Calculated properties

Crystal, System, Theory, Remark, QCC C_Q for In-115 [MHz]
amorphous InGaZnO4 of low density (5.53 g/cm³), "In atom (bonded to 5 O; 3.93 Å from the defect) at an O vacancy (charge +2; the missing O was bonded to 3 Ga and 1 Zn; nearest metals Ga at 2.1 Å, Zn at 2.3 Å, Ga at 2.4 Å, Ga at 2.4 Å and Ga at 3.1 Å)", HSE06 on r2SCAN geometries, "such values missed their lab check, which had only other elements; a learned potential made the glass", 84